Calculated properties

Within r²SCAN, orthorhombic Ca2Ga3Al5 [No. 72] is found to have a nearest neighbours (Ga–Al) of 2.49 Å and a nearest neighbours (Ca–Ga) of 3.25 Å.

Ta2WMo2Si3 [Ibam] was studied in r²SCAN, where its nearest neighbours (Si–Si) equals 2.51 Å, its nearest neighbours (W–W) equals 2.51 Å, its nearest neighbours (Mo–Si) equals 2.58 Å and its nearest neighbours (Ta–Si) equals 2.58 Å.

tetragonal Ag2Co2F7 [No. 141] was studied in r2SCAN+U, where its nearest neighbours (Co–F) equals 1.99 Å and its nearest neighbours (Ag–F) equals 2.26 Å.

AgPdTe2 [Pmma] was studied in r²SCAN, where its nearest neighbours (Pd–Te) equals 2.77 Å and its nearest neighbours (Ag–Ag) equals 2.90 Å.

Au13Al2 [P-1] was studied in r²SCAN, where its nearest neighbours (Au–Al) equals 2.63 Å and its nearest neighbours (Au–Au) equals 2.75 Å.

hexagonal Mn2IrN [No. 187] was studied in r²SCAN, where its nearest neighbours (Mn–N) equals 2.05 Å and its nearest neighbours (Mn–Ir) equals 2.65 Å.

La4GeBiN [Cmcm] was studied in r2SCAN+rVV10, where its nearest neighbours (La–N) equals 2.38 Å, its nearest neighbours (La–Ge) equals 3.14 Å and its nearest neighbours (La–Bi) equals 3.37 Å.

monoclinic Pb3WO6 [No. 14] was studied in r2SCAN+rVV10, where its nearest neighbours (W–O) equals 1.78 Å and its nearest neighbours (Pb–O) equals 2.22 Å.

Within r2SCAN+rVV10, C11H13BrO3 [C2] is found to have a nearest neighbours (H–O) of 0.98 Å, a nearest neighbours (C–H) of 1.08 Å, a nearest neighbours (C–O) of 1.22 Å, a nearest neighbours (C–C) of 1.39 Å and a nearest neighbours (C–Br) of 1.91 Å.

Within r²SCAN, orthorhombic Pt2CdGe [No. 59] is found to have a nearest neighbours (Pt–Ge) of 2.49 Å and a nearest neighbours (Pt–Cd) of 2.82 Å.

monoclinic NbPt7 [No. 12] was studied in r²SCAN, where its nearest neighbours (Nb–Pt) equals 2.74 Å and its nearest neighbours (Pt–Pt) equals 2.75 Å.

rhombohedral Rb2Os3TaO12 [No. 166] was studied in r²SCAN, where its nearest neighbours (Os–O) equals 1.90 Å, its nearest neighbours (Ta–O) equals 1.97 Å and its nearest neighbours (Rb–O) equals 3.17 Å.

monoclinic Rb3TlS3 [No. 12] was studied in r2SCAN+rVV10, where its nearest neighbours (Tl–S) equals 2.48 Å and its nearest neighbours (Rb–S) equals 3.14 Å.

orthorhombic POCl3 [No. 62] was studied in r2SCAN+rVV10, where its nearest neighbours (P–O) equals 1.46 Å and its nearest neighbours (P–Cl) equals 1.99 Å.

Within r²SCAN, Mg2IrGa6 [P-3m1] is found to have a nearest neighbours (Ir–Ga) of 2.59 Å and a nearest neighbours (Mg–Ga) of 2.94 Å.

Co2NiAlC [P4/mmm] was studied in r²SCAN, where its nearest neighbours (Co–C) equals 1.86 Å, its nearest neighbours (Ni–C) equals 1.87 Å and its nearest neighbours (Ni–Al) equals 2.63 Å.

Within r2SCAN+rVV10, triclinic H14SiC4N2F6 [No. 2] is found to have a nearest neighbours (N–H) of 1.02 Å, a nearest neighbours (H–C) of 1.09 Å and a nearest neighbours (Si–F) of 1.68 Å.

Within r2SCAN+U+rVV10, trigonal Cs3Ag2MnCl8 [No. 164] is found to have a nearest neighbours (Ag–Cl) of 2.38 Å, a nearest neighbours (Mn–Cl) of 2.45 Å and a nearest neighbours (Cs–Cl) of 3.24 Å.

Within r2SCAN+U, MnPtO4 [I41md] is found to have a nearest neighbours (Mn–O) of 1.89 Å and a nearest neighbours (Pt–O) of 1.96 Å.

Within r²SCAN, tetragonal ErCu4Al8 [No. 139] is found to have a nearest neighbours (Cu–Al) of 2.54 Å, a nearest neighbours (Al–Al) of 2.65 Å and a nearest neighbours (Er–Al) of 3.04 Å.

Within r²SCAN, tetragonal Ti4Nb3Sn [No. 123] is found to have a nearest neighbours (Ti–Nb) of 2.81 Å and a nearest neighbours (Ti–Sn) of 2.90 Å.

orthorhombic chromium niobate [No. 60] was studied in r2SCAN+U, where its nearest neighbours (Nb–O) equals 1.88 Å and its nearest neighbours (Cr–O) equals 1.97 Å.

Within r²SCAN, CuCoS4 [P21/c] is found to have a nearest neighbours (S–S) of 2.05 Å, a nearest neighbours (Co–S) of 2.30 Å and a nearest neighbours (Cu–S) of 2.39 Å.

Within r2SCAN+rVV10, monoclinic CuInHfTe3 [No. 11] is found to have a nearest neighbours (Cu–Te) of 2.60 Å, a nearest neighbours (Hf–Te) of 2.79 Å and a nearest neighbours (In–Te) of 3.30 Å.

Within r²SCAN, tetragonal Hf2NiPt9 [No. 123] is found to have a nearest neighbours (Ni–Pt) of 2.76 Å, a nearest neighbours (Pt–Pt) of 2.76 Å and a nearest neighbours (Hf–Pt) of 2.78 Å.

Within r²SCAN, orthorhombic Y6Co2Au [No. 71] is found to have a nearest neighbours (Co–Co) of 2.17 Å, a nearest neighbours (Y–Co) of 2.78 Å and a nearest neighbours (Y–Au) of 3.03 Å.

Within r²SCAN, CrNiGe [P-62m] is found to have a nearest neighbours (Ni–Ge) of 2.35 Å and a nearest neighbours (Cr–Ge) of 2.58 Å.

Within r2SCAN+U, monoclinic Ba2CaCuMn2F14 [No. 15] is found to have a nearest neighbours (Mn–F) of 1.83 Å, a nearest neighbours (Cu–F) of 1.90 Å, a nearest neighbours (Ca–F) of 2.27 Å and a nearest neighbours (Ba–F) of 2.68 Å.

Within r²SCAN, tetragonal HfCo2Cu [No. 123] is found to have a nearest neighbours (Co–Cu) of 2.59 Å and a nearest neighbours (Hf–Co) of 2.59 Å.

hexagonal Ba7SiO4(BO3)3Br [No. 186] was studied in r²SCAN, where its nearest neighbours (B–O) equals 1.37 Å, its nearest neighbours (Si–O) equals 1.63 Å, its nearest neighbours (Ba–O) equals 2.64 Å and its nearest neighbours (Ba–Br) equals 3.33 Å.

C12H18Cl4N2OZn [P-1] was studied in r2SCAN+rVV10, where its nearest neighbours (H–O) equals 0.98 Å, its nearest neighbours (N–H) equals 1.03 Å, its nearest neighbours (H–C) equals 1.08 Å, its nearest neighbours (C–C) equals 1.38 Å, its nearest neighbours (H–Cl) equals 2.16 Å and its nearest neighbours (Zn–Cl) equals 2.24 Å.

Within r2SCAN+U, monoclinic Bi2ZnCrO6 [No. 8] is found to have a nearest neighbours (Cr–O) of 1.75 Å, a nearest neighbours (Zn–O) of 1.91 Å and a nearest neighbours (Bi–O) of 2.27 Å.